Relaxed structures from a DFT study of an O vacancy holding one H in amorphous In-Si oxide (In:Si = 14:1)

They can include metastable forms and reference structures, such as a clean host or a free molecule. Learned potentials proposed many of the starting structures, and made any amorphous part.

A periodic cell (HIn56O91Si4, charge -1), relaxed in HSE06:
152
Lattice="12.5592 0 0 0 12.5592 0 0 0 12.5592" pbc="T T T"
In 2.499 6.774 -0.001
O 4.917 1.087 0.165
In 11.333 6.465 0.352
In 9.005 0.246 0.539
In 8.627 4.067 0.477
In 5.322 8.901 0.462
O 7.477 9.16 0.461
O 7.673 2.058 0.627
O 10.154 8.183 0.662
O 6.033 6.849 0.757
O 3.289 8.436 0.948
In 8.21 7.257 1.116
In 1.465 3.902 1.327
O 9.463 10.839 1.344
O 6.945 12.172 1.449
O 9.597 5.668 1.492
O 0.145 11.44 1.512
O 2.48 1.88 1.576
O 12.337 2.407 1.556
O 3.088 5.444 1.568
In 1.937 9.887 1.592
In 11.253 9.852 1.559
In 4.825 12.04 1.725
In 5.43 5.153 1.825
O 0.188 5.994 1.869
O 2.789 11.691 2.131
O 0.294 8.656 2.344
In 7.615 10.248 2.348
In 0.928 0.625 2.439
O 5.459 9.913 2.415
O 9.014 3.353 2.548
O 9.366 0.821 2.625
In 7.39 1.827 2.679
O 5.426 3.314 2.91
In 10.843 2.394 3.042
Si -0.001 7.146 2.979
O 8.186 8.216 3.122
In 3.567 2.304 3.419
O 1.92 3.913 3.428
O 7.232 5.298 3.429
O 4.915 6.547 3.384
O 11.054 7.171 3.527
O 4.765 0.467 3.57
In 9.407 5.109 3.678
In 2.983 5.779 3.751
O 2.781 9.517 3.805
In 4.655 8.621 3.872
O 11.868 0.796 3.995
O 10.942 10.363 4.008
O 11.258 4.117 4.149
O 1.073 6.764 4.162
O 8.033 11.064 4.206
In 9.781 12.173 4.229
O 2.089 0.93 4.274
In 3.049 11.597 4.272
In 9.782 8.398 4.568
O 7.115 1.837 4.742
In 6.982 6.884 4.74
O 0.92 11.16 4.708
In 6.331 3.858 4.933
In 0.543 4.469 5.059
Si 12.127 10.43 5.148
O 9.049 6.537 5.3
O 3.504 7.424 5.276
O 6.205 8.714 5.278
O 4.445 2.717 5.356
In 1.787 8.479 5.415
O 8.474 4.018 5.601
In 5.505 0.764 5.668
O 12.364 8.926 5.693
In 0.571 0.689 5.793
O 2.584 4.883 5.769
O 4.4 11.473 5.825
O 9.78 0.738 5.923
In 7.305 10.339 6.056
O 0.95 2.723 6.194
O 5.918 5.591 6.216
O 9.245 9.408 6.249
O 11.728 11.329 6.48
In 8.435 2.157 6.603
O 6.982 12.283 6.821
In 3.061 3.02 6.946
In 9.697 5.157 6.943
O 12.024 5.159 6.861
In 3.854 6.138 6.857
O 2.285 9.641 7.244
O 1.764 12.299 7.428
O 6.625 2.931 7.514
O 4.284 1.234 7.569
O 1.742 7.238 7.584
O 10.163 3.197 7.684
In 10.466 0.139 7.791
In 3.776 11.767 7.787
In 12.291 3.252 7.935
O 12.204 1.137 7.98
In 0.5 10.552 7.979
O 10.175 6.923 8.089
O 4.083 4.537 8.211
In 12.328 6.805 8.188
O 4.134 7.779 8.153
O 7.283 9.836 8.168
In 6.392 4.925 8.274
Si 2.651 8.423 8.317
In 9.693 9.064 8.261
O 8.787 1.14 8.609
O 9.722 11.083 8.743
O 1.839 2.865 8.769
O 8.469 4.821 8.806
O 12.018 8.855 8.811
In 7.74 11.825 8.9
In 5.608 1.898 9.099
In 5.805 8.752 9.066
O 4.288 10.295 9.064
O 6.783 6.871 9.155
In 1.306 0.799 9.33
In 9.01 2.95 9.684
O 0.668 5.564 9.697
O 5.98 12.492 9.713
O 2.161 8.844 9.796
O 0.35 11.441 9.8
O 11.746 3.466 9.971
In 8.889 6.511 9.988
In 2.914 4.282 10.094
H 5.862 4.733 10.166
O 9.079 8.563 10.199
O 3.036 0.097 10.335
O 7.083 2.542 10.475
O 4.331 2.724 10.577
Si 12.069 4.923 10.638
O 10.855 6.017 10.773
In 0.284 9.03 10.827
In 3.272 10.626 10.846
O 5.315 8.361 11.022
O 3.671 5.962 11.09
In 5.831 6.319 11.164
O 8.196 11.669 11.348
O 0.812 1.179 11.448
O 9.777 3.188 11.611
In 6.243 12.294 11.742
O 7.991 5.888 11.824
In 9.176 9.8 11.84
In 2.967 1.609 11.943
O 2.178 3.561 11.948
O 11.341 10.086 11.888
In 12.481 11.863 11.899
In 11.713 2.418 12.012
In 5.873 3.053 12.135
O 0.568 7.406 12.067
O 1.593 10.34 12.053
O 10.81 0.555 12.197
O 12.307 4.563 12.227
O 4.763 10.892 12.348

A periodic cell (HIn56O91Si4, charge +1), relaxed in r2SCAN:
152
Lattice="12.5592 0 0 0 12.5592 0 0 0 12.5592" pbc="T T T"
O 4.944 1.234 0.093
In 2.433 6.705 0.136
In 11.333 6.514 0.275
In 9.172 0.185 0.424
In 8.686 4.042 0.594
O 6.211 6.817 0.609
In 5.375 8.923 0.555
O 7.489 9.188 0.606
O 10.142 8.221 0.73
O 3.354 8.395 0.954
O 6.695 3.438 1.201
O 7.126 12.553 1.242
O 9.669 5.698 1.302
In 1.445 3.895 1.427
O 9.485 10.861 1.377
In 8.283 7.367 1.531
O 0.237 11.382 1.505
O 2.513 1.868 1.617
O 12.344 2.319 1.577
O 3.27 5.456 1.632
In 1.982 9.838 1.591
In 11.294 9.865 1.58
In 4.781 12.151 1.648
O 0.277 5.919 1.74
In 5.656 5.331 1.989
O 2.827 11.685 2.184
O 0.306 8.547 2.324
In 0.92 0.599 2.438
In 7.642 10.407 2.421
O 9.381 0.84 2.526
O 5.49 10.127 2.477
In 7.342 1.806 2.563
O 9.042 3.34 2.564
Si 0.018 7.018 2.919
O 7.577 5.834 2.992
O 5.227 0.961 3.132
In 10.86 2.389 3.072
O 8.325 8.563 3.319
O 5.19 6.897 3.397
O 11.04 7.017 3.428
In 3.533 2.359 3.521
O 1.92 3.897 3.466
O 4.907 4.108 3.569
In 9.488 5.135 3.66
In 3.285 5.671 3.807
O 2.722 9.402 3.755
O 10.841 10.394 3.999
O 11.784 0.768 4.084
O 11.297 4.131 4.128
O 1.057 6.602 4.129
In 4.712 8.828 4.055
In 9.725 12.23 4.213
O 2.085 0.879 4.256
O 7.693 11.445 4.29
In 2.811 11.462 4.299
O 0.797 11.094 4.598
O 7.27 1.863 4.682
In 9.963 8.353 4.669
In 6.977 6.868 4.769
In 5.884 0.372 5.12
In 0.596 4.5 5.063
Si 12.033 10.396 5.143
In 6.141 3.639 5.3
O 9.072 6.567 5.315
O 3.498 7.307 5.272
In 1.706 8.308 5.288
O 4.48 11.334 5.432
O 4.465 2.216 5.474
O 8.345 4.107 5.496
O 6.233 8.701 5.475
O 12.239 8.829 5.552
In 0.564 0.665 5.827
O 2.726 4.743 5.813
O 9.52 0.452 6.077
In 7.391 10.285 6.146
O 0.96 2.71 6.159
O 5.949 5.59 6.267
O 9.34 9.49 6.277
In 8.54 2.223 6.546
O 11.751 11.257 6.516
In 9.753 5.154 6.83
O 12.055 5.207 6.814
In 3.025 2.915 6.939
In 3.891 6.067 6.933
O 6.499 12.075 6.987
O 2.257 9.39 7.082
O 1.928 12.126 7.239
O 10.305 3.147 7.255
O 6.59 2.861 7.376
In 4.177 11.786 7.508
O 1.817 6.981 7.786
In 10.546 0.125 7.865
O 12.33 1.073 7.939
In 12.286 3.229 7.92
In 0.651 10.502 7.929
O 3.824 1.228 7.99
O 10.138 6.931 8.069
In 12.31 6.755 8.216
O 4.201 7.77 8.152
O 4.223 4.45 8.303
In 6.455 4.807 8.284
Si 2.668 8.302 8.273
In 9.765 9.092 8.315
O 7.423 9.773 8.272
O 8.823 1.199 8.649
O 8.563 4.722 8.668
O 1.703 2.902 8.776
O 12.057 8.816 8.777
O 9.784 11.099 8.859
In 5.428 2.003 9.028
O 4.473 10.408 8.971
In 7.806 11.816 9.016
In 5.838 8.753 9.082
In 1.623 0.715 9.2
O 6.613 6.649 9.387
O 0.405 5.219 9.628
O 2.218 8.932 9.689
O 0.503 11.419 9.729
O 6.155 0.223 9.765
In 8.952 2.898 9.835
O 11.13 3.38 9.944
In 8.845 6.481 9.859
In 2.641 4.315 10.081
O 6.808 3.238 10.229
O 9.018 8.496 10.232
O 4.079 2.756 10.527
O 3.073 0.008 10.575
Si 11.741 4.774 10.602
O 10.734 6.042 10.752
In 0.349 8.999 10.787
In 3.415 10.51 10.797
O 3.394 6.063 10.948
H 7.472 4.61 10.967
O 5.14 8.501 11.032
In 5.456 6.385 11.201
O 0.829 1.221 11.346
O 8.199 11.583 11.299
O 8.037 5.239 11.473
In 6.254 12.345 11.74
In 0.137 11.786 11.812
O 0.558 7.296 11.946
In 9.203 9.724 11.883
O 11.407 10.032 11.88
In 2.867 1.616 12
In 11.665 2.258 12.048
O 9.322 2.438 11.974
In 5.496 3.269 11.993
O 1.693 10.236 12.039
O 10.971 0.337 12.097
O 2.114 3.675 12.058
O 11.988 4.364 12.161
O 4.844 10.933 12.402

A periodic cell (HIn56O91Si4, charge +1), relaxed in HSE06:
152
Lattice="12.5592 0 0 0 12.5592 0 0 0 12.5592" pbc="T T T"
O 4.95 1.213 0.063
In 2.441 6.742 0.116
In 11.337 6.478 0.28
In 9.187 0.08 0.517
In 5.397 8.92 0.523
In 8.692 4.006 0.59
O 6.233 6.818 0.637
O 7.511 9.168 0.614
O 10.146 8.189 0.711
O 3.367 8.419 0.95
O 6.743 3.351 1.21
O 9.663 5.671 1.295
O 7.12 12.553 1.271
In 1.486 3.9 1.411
In 8.29 7.32 1.511
O 9.515 10.8 1.486
O 0.27 11.358 1.541
O 2.517 1.842 1.601
O 12.369 2.363 1.586
O 3.186 5.473 1.617
In 1.995 9.847 1.589
In 11.319 9.816 1.578
In 4.822 12.157 1.653
O 0.245 5.908 1.756
In 5.693 5.286 1.959
O 2.878 11.656 2.186
O 0.334 8.541 2.313
In 0.928 0.616 2.435
O 9.385 0.839 2.549
O 5.503 10.09 2.452
In 7.652 10.315 2.454
In 7.345 1.767 2.607
O 9.084 3.32 2.558
Si 0.033 7.019 2.924
O 7.575 5.788 2.997
In 10.887 2.386 3.076
O 5.191 0.911 3.202
O 8.328 8.466 3.312
O 5.178 6.833 3.371
O 11.062 7.046 3.441
In 3.535 2.349 3.492
O 1.934 3.882 3.463
O 4.908 4.098 3.517
In 9.48 5.098 3.667
In 3.284 5.642 3.786
O 2.724 9.412 3.8
O 11.849 0.763 4.025
In 4.689 8.753 3.961
O 10.912 10.363 4.041
O 11.302 4.121 4.145
O 1.075 6.606 4.127
In 9.768 12.18 4.181
O 2.11 0.871 4.251
O 7.839 11.333 4.252
In 2.847 11.462 4.284
O 7.212 1.863 4.701
In 6.994 6.88 4.732
In 9.966 8.343 4.663
O 0.842 11.143 4.753
In 0.606 4.505 5.055
O 3.517 7.293 5.247
Si 12.074 10.38 5.203
In 5.717 0.55 5.332
In 6.157 3.7 5.27
O 9.078 6.551 5.299
O 4.442 2.338 5.45
In 1.74 8.281 5.356
O 6.216 8.715 5.369
O 8.337 4.111 5.465
O 12.308 8.822 5.602
O 4.403 11.476 5.583
In 0.565 0.681 5.808
O 2.713 4.763 5.825
O 9.672 0.584 5.964
In 7.378 10.272 6.081
O 0.964 2.712 6.161
O 5.958 5.612 6.262
O 9.305 9.43 6.271
In 8.54 2.231 6.505
O 11.707 11.203 6.574
In 9.729 5.179 6.83
O 12.062 5.214 6.811
In 3.905 6.083 6.915
O 6.742 12.116 6.902
In 3.022 2.934 6.968
O 2.299 9.524 7.112
O 6.589 2.877 7.346
O 10.261 3.202 7.264
O 1.808 12.2 7.378
In 3.883 11.733 7.608
O 1.76 7.127 7.651
In 10.492 0.118 7.811
O 3.987 1.224 7.828
O 12.243 1.11 7.921
In 12.256 3.252 7.882
In 0.585 10.495 7.989
O 10.133 6.939 8.069
O 4.165 7.787 8.142
In 12.295 6.777 8.194
O 7.348 9.732 8.23
O 4.198 4.479 8.287
In 6.441 4.788 8.295
Si 2.655 8.371 8.257
In 9.697 9.084 8.305
O 8.81 1.221 8.594
O 8.547 4.753 8.659
O 1.689 2.892 8.778
O 12.031 8.813 8.819
O 9.689 11.105 8.784
In 7.731 11.821 8.866
In 5.468 1.963 9.023
O 4.465 10.413 9.023
In 5.815 8.715 9.108
In 1.403 0.75 9.278
O 6.581 6.609 9.405
O 0.43 5.294 9.612
O 2.184 8.961 9.682
O 6.19 0.201 9.792
In 8.985 2.921 9.774
O 0.357 11.436 9.77
O 11.175 3.426 9.883
In 8.842 6.471 9.872
In 2.673 4.289 10.091
O 6.831 3.22 10.19
O 8.99 8.488 10.222
O 2.992 0.027 10.487
O 4.104 2.719 10.481
Si 11.773 4.803 10.568
O 10.74 6.045 10.755
In 0.329 9.003 10.81
In 3.394 10.564 10.82
O 3.365 6.063 10.941
H 7.496 4.604 10.967
O 5.166 8.426 11.048
In 5.45 6.305 11.239
O 0.788 1.218 11.377
O 8.254 11.57 11.391
O 8.052 5.231 11.476
In 6.316 12.337 11.758
O 9.413 2.529 11.885
In 9.198 9.686 11.889
O 11.392 10.035 11.913
In 0.097 11.787 11.865
In 2.894 1.599 11.965
In 5.497 3.316 11.966
O 2.155 3.62 12.046
O 0.553 7.33 11.984
O 1.683 10.26 12.035
In 11.645 2.292 12.081
O 12.047 4.379 12.115
O 10.995 0.37 12.291
O 4.866 10.938 12.377

A periodic cell (HIn56O91Si4, charge +1), relaxed in r2SCAN:
152
Lattice="12.5592 0 0 0 12.5592 0 0 0 12.5592" pbc="T T T"
O 4.91 1.12 0.101
In 11.375 6.444 0.338
In 9.159 0.027 0.526
In 8.584 4.149 0.475
O 7.51 9.2 0.52
O 10.183 8.142 0.636
In 5.369 8.939 0.564
H 3.335 4.688 0.714
O 6.157 6.888 0.784
O 3.355 8.411 0.94
O 6.557 3.611 0.992
In 8.286 7.288 1.192
O 7.108 12.542 1.244
O 3.433 5.48 1.302
In 1.164 3.838 1.352
O 12.21 2.29 1.514
O 9.639 5.646 1.512
O 9.511 10.737 1.455
O 0.2 11.373 1.527
O 2.387 1.854 1.591
In 1.996 9.843 1.621
In 11.323 9.773 1.59
In 4.829 12.126 1.729
O 0.255 5.89 1.809
In 5.649 5.32 2.028
O 2.841 11.678 2.208
O 0.373 8.538 2.288
O 8.892 3.23 2.421
In 7.677 10.189 2.447
In 0.889 0.573 2.467
O 5.516 10.094 2.478
O 9.38 0.755 2.56
In 7.321 1.67 2.659
In 10.761 2.341 3.037
Si 0.091 7.04 2.953
O 5.172 0.957 3.221
O 8.232 8.211 3.186
O 1.878 3.995 3.35
In 3.481 2.375 3.439
O 5.042 6.868 3.374
O 4.74 4.11 3.451
O 7.255 5.286 3.467
O 11.143 7.082 3.504
In 9.371 5.013 3.685
O 2.725 9.421 3.833
In 3.26 5.66 3.891
O 11.838 0.746 3.992
In 4.696 8.805 4.037
O 10.956 10.257 3.989
O 11.248 4.072 4.087
O 1.169 6.646 4.132
O 7.955 11.218 4.209
In 9.838 12.116 4.199
O 2.114 0.899 4.288
In 2.884 11.492 4.314
In 9.891 8.305 4.603
O 7.165 1.866 4.74
O 0.848 11.133 4.663
In 6.974 6.911 4.777
In 0.554 4.479 5.02
In 6.28 3.824 5.075
Si 12.109 10.348 5.164
O 9.065 6.516 5.301
O 4.414 2.519 5.403
O 3.58 7.348 5.366
In 1.793 8.293 5.448
O 6.257 8.759 5.399
O 8.522 4.001 5.537
In 5.566 0.734 5.607
O 4.474 11.426 5.602
O 12.387 8.851 5.726
In 0.515 0.656 5.802
O 2.628 4.797 5.841
O 9.786 0.635 5.933
O 0.915 2.694 6.148
In 7.39 10.368 6.088
O 9.324 9.441 6.218
O 5.967 5.596 6.279
In 8.494 2.126 6.538
O 11.709 11.263 6.481
O 12.047 5.149 6.833
In 3.01 2.915 6.928
In 9.761 5.14 6.867
O 6.913 12.25 6.907
In 3.922 6.051 6.96
O 6.595 2.868 7.303
O 2.368 9.568 7.275
O 1.773 12.198 7.353
O 4.166 1.092 7.571
O 10.201 3.128 7.568
In 3.79 11.581 7.61
O 1.781 7.145 7.655
In 10.477 0.111 7.825
In 12.287 3.205 7.917
O 12.247 1.074 7.994
In 0.511 10.49 7.952
O 10.192 6.915 8.081
In 12.331 6.753 8.206
O 4.194 7.741 8.208
In 9.706 9.049 8.248
O 7.383 9.772 8.206
O 4.191 4.415 8.285
In 6.468 4.769 8.295
Si 2.695 8.338 8.354
O 8.781 1.147 8.639
O 8.566 4.809 8.696
O 1.773 2.837 8.767
O 12.066 8.799 8.817
O 9.78 11.052 8.813
In 5.504 1.905 8.919
In 7.781 11.79 8.967
In 5.864 8.72 9.088
O 4.487 10.387 9.091
In 1.386 0.715 9.302
O 6.669 6.663 9.283
In 9.074 2.964 9.633
O 0.633 5.341 9.693
O 6.166 0.188 9.821
O 0.469 11.329 9.816
In 8.905 6.462 9.941
O 2.275 8.769 9.854
O 11.423 3.407 9.969
O 6.836 3.241 10.093
In 2.808 4.268 10.066
O 9.026 8.497 10.176
O 3.023 0.056 10.461
O 4.16 2.652 10.476
Si 11.974 4.811 10.634
O 10.838 5.97 10.797
In 0.33 9.019 10.812
In 3.347 10.574 10.842
O 3.858 5.862 11.008
O 5.31 8.445 11.072
In 5.897 6.419 11.256
O 8.229 11.539 11.316
O 0.776 1.241 11.402
O 9.397 2.745 11.753
In 5.7 2.925 11.831
O 7.977 5.822 11.765
In 9.242 9.71 11.811
In 6.272 12.193 11.758
O 11.395 10.037 11.918
In 0.064 11.804 11.899
In 2.867 1.591 12.005
In 11.53 2.281 11.986
O 0.614 7.298 11.961
O 10.853 0.352 12.058
O 2.346 3.718 12.149
O 1.666 10.275 12.082
O 12.204 4.387 12.209
In 2.609 6.858 12.365
O 4.777 10.909 12.432

A periodic cell (HIn56O91Si4, charge +1), relaxed in HSE06:
152
Lattice="12.5592 0 0 0 12.5592 0 0 0 12.5592" pbc="T T T"
O 4.918 1.112 0.084
In 11.379 6.423 0.336
In 8.559 4.159 0.458
In 5.393 8.95 0.547
O 7.54 9.193 0.532
O 10.197 8.12 0.62
In 9.177 12.518 0.58
H 3.323 4.698 0.665
O 6.157 6.905 0.796
O 6.511 3.765 0.875
O 3.368 8.444 0.889
O 7.128 0.012 1.242
In 8.296 7.275 1.176
O 3.4 5.473 1.272
In 1.181 3.839 1.35
O 12.209 2.316 1.521
O 9.616 5.625 1.528
O 9.533 10.701 1.53
O 0.215 11.379 1.526
O 2.381 1.844 1.59
In 11.346 9.756 1.573
In 2.011 9.857 1.587
In 4.85 12.124 1.721
O 0.248 5.895 1.803
In 5.612 5.336 2.027
O 2.875 11.659 2.199
O 0.404 8.548 2.252
O 8.841 3.185 2.395
In 0.876 0.587 2.463
O 5.539 10.077 2.466
In 7.694 10.127 2.482
O 9.398 0.73 2.607
In 7.352 1.589 2.73
Si 0.113 7.059 2.935
In 10.757 2.332 3.029
O 5.187 0.957 3.203
O 8.245 8.167 3.184
In 3.486 2.359 3.431
O 1.862 3.992 3.353
O 4.716 4.098 3.44
O 4.984 6.841 3.373
O 7.209 5.265 3.491
O 11.176 7.135 3.489
In 9.317 4.96 3.681
O 2.737 9.425 3.836
In 3.243 5.639 3.918
O 11.852 0.757 4.003
In 4.689 8.777 4.006
O 10.976 10.255 4.035
O 11.213 4.059 4.08
O 1.189 6.66 4.109
O 7.983 11.181 4.218
In 9.86 12.088 4.228
O 2.114 0.888 4.263
In 2.881 11.488 4.295
In 9.896 8.283 4.598
O 0.862 11.141 4.738
O 7.137 1.86 4.78
In 6.98 6.889 4.792
In 0.534 4.462 5.008
In 6.252 3.818 5.073
Si 12.121 10.338 5.208
O 9.073 6.488 5.277
O 6.264 8.747 5.343
O 4.394 2.517 5.405
O 3.578 7.355 5.383
In 1.805 8.301 5.44
O 8.508 3.995 5.543
O 4.434 11.466 5.611
In 5.544 0.742 5.657
O 12.415 8.839 5.741
In 0.541 0.661 5.801
O 2.619 4.808 5.849
O 9.767 0.626 5.94
O 0.924 2.697 6.146
In 7.39 10.335 6.084
O 9.3 9.378 6.221
O 5.955 5.586 6.28
In 8.498 2.138 6.542
O 11.699 11.225 6.528
O 12.051 5.144 6.822
In 3.011 2.936 6.937
In 9.762 5.143 6.862
O 6.896 12.207 6.897
In 3.912 6.065 6.968
O 6.592 2.867 7.317
O 2.354 9.582 7.28
O 1.766 12.216 7.388
O 4.187 1.093 7.577
O 10.197 3.148 7.568
In 3.767 11.589 7.612
O 1.779 7.161 7.668
In 10.476 0.116 7.822
In 12.284 3.211 7.905
O 12.236 1.087 7.967
In 0.519 10.497 7.982
O 10.213 6.911 8.072
In 12.339 6.755 8.197
O 4.181 7.758 8.21
In 9.721 9.048 8.243
O 7.353 9.761 8.201
O 4.177 4.433 8.281
In 6.463 4.769 8.295
Si 2.685 8.358 8.357
O 8.786 1.157 8.626
O 8.56 4.823 8.689
O 1.773 2.846 8.763
O 12.077 8.8 8.836
O 9.738 11.058 8.769
In 5.515 1.898 8.927
In 7.761 11.791 8.915
In 5.845 8.72 9.089
O 4.468 10.405 9.095
In 1.356 0.737 9.311
O 6.651 6.649 9.288
In 9.068 2.976 9.616
O 0.629 5.363 9.688
O 6.209 0.201 9.839
O 2.268 8.803 9.85
O 0.41 11.379 9.813
In 8.912 6.462 9.936
O 11.451 3.411 9.953
O 6.835 3.242 10.087
In 2.825 4.265 10.071
O 9.053 8.491 10.156
O 2.987 0.074 10.469
O 4.165 2.649 10.465
Si 11.981 4.813 10.624
O 10.834 5.956 10.806
In 0.332 9.016 10.825
In 3.348 10.612 10.846
O 3.873 5.858 11.024
O 5.356 8.444 11.071
In 5.912 6.427 11.268
O 0.756 1.248 11.409
O 8.26 11.518 11.363
O 9.427 2.828 11.713
In 5.699 2.9 11.811
O 7.994 5.875 11.766
In 9.244 9.679 11.801
In 6.314 12.19 11.766
O 11.39 10.043 11.923
In 0.043 11.818 11.896
In 2.861 1.591 12.006
In 11.524 2.302 11.99
O 0.627 7.304 11.962
O 10.853 0.382 12.142
O 2.354 3.699 12.144
O 1.656 10.301 12.061
O 12.223 4.391 12.196
In 2.62 6.871 12.357
O 4.807 10.917 12.414

A periodic cell (HIn56O91Si4, charge +1), relaxed in r2SCAN:
152
Lattice="12.5592 0 0 0 12.5592 0 0 0 12.5592" pbc="T T T"
In 2.552 6.691 0.074
O 4.882 1.043 0.18
In 11.343 6.5 0.34
In 9.02 0.112 0.449
In 8.551 4.242 0.464
In 5.288 8.904 0.605
O 7.432 9.137 0.656
O 6.011 6.852 0.756
O 10.117 8.199 0.762
O 3.271 8.409 0.981
O 6.526 3.584 1.093
In 1.393 3.949 1.404
O 9.679 5.697 1.418
O 9.428 10.835 1.438
O 6.971 12.276 1.411
In 8.21 7.319 1.523
O 0.136 11.436 1.526
O 2.439 1.912 1.638
O 12.273 2.385 1.564
In 1.904 9.844 1.609
In 11.239 9.869 1.628
O 3.199 5.456 1.673
O 0.205 5.923 1.849
In 4.733 12.073 1.753
In 5.524 5.323 2.037
O 2.747 11.683 2.224
In 0.838 0.654 2.444
O 8.885 3.329 2.414
O 0.247 8.576 2.374
O 9.257 0.833 2.518
In 7.255 1.809 2.533
O 5.393 10.064 2.539
In 7.558 10.367 2.482
In 10.731 2.406 2.987
O 7.481 5.806 3.005
Si 12.531 7.051 2.994
O 5.18 1.014 3.14
O 8.236 8.511 3.349
In 3.458 2.377 3.535
O 1.844 3.924 3.484
O 5.096 6.887 3.47
O 11.006 7.056 3.526
O 4.829 4.101 3.602
In 9.388 5.109 3.65
O 2.61 9.404 3.839
In 3.198 5.69 3.86
O 11.699 0.819 4.044
In 4.609 8.826 4.125
O 10.781 10.392 4.053
O 11.176 4.088 4.151
O 1.014 6.624 4.203
In 9.664 12.233 4.202
O 2.015 0.907 4.265
O 7.656 11.433 4.347
In 2.707 11.466 4.334
O 7.217 1.893 4.662
In 9.877 8.365 4.709
O 0.692 11.182 4.655
In 6.917 6.914 4.766
In 0.507 4.499 5.051
In 5.799 0.434 5.158
Si 11.964 10.417 5.204
In 6.103 3.668 5.3
O 8.99 6.574 5.331
O 3.456 7.333 5.334
In 1.652 8.292 5.436
O 4.398 11.383 5.44
O 4.41 2.239 5.488
O 8.377 4.101 5.471
O 6.164 8.732 5.521
O 12.208 8.87 5.641
In 0.48 0.698 5.823
O 2.686 4.764 5.864
O 9.538 0.518 6.051
O 0.907 2.735 6.181
In 7.318 10.328 6.197
O 5.928 5.591 6.276
O 9.271 9.509 6.314
In 8.513 2.239 6.515
O 11.673 11.285 6.573
In 9.725 5.208 6.839
O 12.009 5.196 6.838
In 2.99 2.927 6.965
In 3.895 6.084 6.958
O 6.407 12.135 7.015
O 2.276 9.55 7.149
O 6.591 2.897 7.323
O 1.853 12.219 7.283
O 10.182 3.175 7.483
In 4.067 11.79 7.52
O 1.729 7.157 7.636
In 10.481 0.161 7.883
In 12.284 3.266 7.938
O 12.264 1.122 7.964
O 3.846 1.254 7.994
In 0.586 10.573 7.982
O 10.168 6.984 8.068
In 12.289 6.81 8.227
O 4.135 7.788 8.184
O 4.223 4.469 8.333
In 6.459 4.818 8.333
Si 2.631 8.391 8.285
In 9.751 9.117 8.335
O 7.362 9.844 8.31
O 8.762 1.195 8.667
O 8.565 4.865 8.656
O 1.746 2.948 8.822
O 12.044 8.879 8.84
O 9.769 11.122 8.891
In 5.498 1.957 8.962
O 4.386 10.439 9.02
In 5.785 8.784 9.085
In 7.794 11.824 9.112
In 1.531 0.787 9.262
O 6.613 6.721 9.265
In 9.088 3.034 9.646
O 0.579 5.463 9.688
O 2.187 8.898 9.753
O 0.475 11.483 9.789
O 6.164 0.244 9.904
O 11.402 3.512 9.901
In 8.849 6.494 9.957
O 6.883 3.276 10.051
In 2.877 4.285 10.136
O 9.017 8.515 10.227
O 3.034 0.104 10.573
O 4.295 2.736 10.643
Si 11.935 4.901 10.622
O 10.794 6.067 10.788
In 3.278 10.608 10.812
In 0.311 9.002 10.86
O 3.79 5.92 11.12
O 5.304 8.51 11.069
In 5.827 6.465 11.245
O 8.142 11.439 11.343
O 0.767 1.257 11.425
O 9.538 3.002 11.715
O 7.823 5.727 11.665
In 6.203 12.115 11.827
In 5.988 2.657 11.871
In 9.159 9.641 11.936
O 11.347 10.055 11.922
In 12.535 11.856 11.855
In 2.89 1.655 12.047
In 11.608 2.382 12.024
O 2.179 3.687 12.048
O 0.618 7.32 12.044
O 10.796 0.475 12.11
O 1.596 10.302 12.072
O 12.178 4.479 12.184
H 7.612 1.487 12.312
O 4.679 10.853 12.446
